## antifluorite Mg2Si, -1.2% [001] uniaxial strain
PET-OMAD-S (machine-learned potential) results
E(ε) − E(0): 0.955 meV/atom
uniaxial tensile stress (negative in compression): -1.207 GPa

## HfCo3 (Pm-3m), lattice parameters set to HfIr3 values
SCAN results
D(E) averaged from about 0.2 eV below to about 0.2 eV above E_F: 0.515 states/eV per atom
mean Fermi speed: 2.485 10⁵ m/s
spin polarisation in the vicinity of the Fermi level: -16.26 %
largest atomic spin magnetic moment: 1.244 μ_B

## BeZnPb2P2As2 (P1)
HSE results
volume: 23.5 Å3/atom

## ordered Ga0.75Al0.25Sb0.5As0.5 (Amm2)
GGA-PBEsol results
arithmetic mean of the Voigt and Reuss shear moduli: 33.66 GPa
aggregate Young's modulus Y (VRH): 84.83 GPa
highest Gamma-point phonon wavenumber of the calculated cell: 337.7 1/cm
ΔE_mix vs. Amm2 Ga3AlSb4 and Amm2 Ga3AlAs4: 31.51 meV/atom
ν (Hill average): 0.260
calculated Vickers hardness (empirical relation): 5.082 GPa